Calculated properties

According to transition-state theory on RPBE//r2SCAN+rVV10, the reaction SiH2CH3* → SiH* + CH4(g) (elimination from an adsorbed fragment; the group's CH3 leaves with one of its own H atoms) at the two atoms of one dimer (Si-SiH2CH3 and Si-H) on Si(001)-(2×1):H surface, apart from the reacting sites (surface cell area 2.36 nm²) (remark: not checked against measurements) has a log10 of the rate constant in s⁻¹ at 400 °C of -6.4, a log10 of the rate constant in s⁻¹ at 600 °C of -1.8, a log10 of the rate constant in s⁻¹ at 800 °C of 1.1 and a log10 of the rate constant in s⁻¹ at 1000 °C of 3.0.
According to transition-state theory on HSE06-D3(BJ)//r2SCAN+rVV10, the reaction O-H* + SiMe(OMe)3 → O-SiMe(OMe)2* + MeOH (first ligand exchange) on hydroxylated α-cristobalite SiO2(101) with 4.9 single silanols per nm² (surface cell area 1.63 nm²) (remark: r2SCAN+rVV10 missed its lab check on barriers; a higher saddle may lie on the way) has a log10[k(100 °C)/s⁻¹], starting from the adsorbed state of -3.2, a log10[k(200 °C)/s⁻¹], starting from the adsorbed state of -0.1, a log10[k(300 °C)/s⁻¹], starting from the adsorbed state of 1.8 and a log10[k(400 °C)/s⁻¹], starting from the adsorbed state of 3.2.